Calculated properties

Crystal & Symmetry & Case & Method & Softest optical mode frequency at q = 0 (negative if unstable) [cm-1] \\
\hline
tetragonal ThPd₂Si₂ & No. 139 & +2.4% (001) biaxial strain & PBEsol & 89.03 \\